Ti₅CoSn₃ intermetallic (P6₃/mcm, no. 193) / r²SCAN / plasma frequency: 2.56 eV / rms Fermi velocity: 2.37 ×10⁵ m/s / resistivity times mean free path: 19.0 ×10⁻¹⁶ Ω m² / lowest plasma frequency: 1.87 eV / highest plasma frequency: 3.57 eV / resistivity times mean free path along best axis: 10.4 ×10⁻¹⁶ Ω m²
Ba4InO (I41/a) / r²SCAN / states at the Fermi level: 0.65 per eV per atom